Calculations on La2IrZn3Ga4 [P-4m2] with DFT-r2SCAN yield an Ir-site V_zz of -18.3 ×10²¹ V/m² and an Ir quadrupolar asymmetry parameter η_Q of 0.00.

With DFT-r2SCAN, we obtain for Ba5 F2 N4 Ta1 [No. 38] a magnetic moment per atom of 0.00 Bohr magnetons per atom.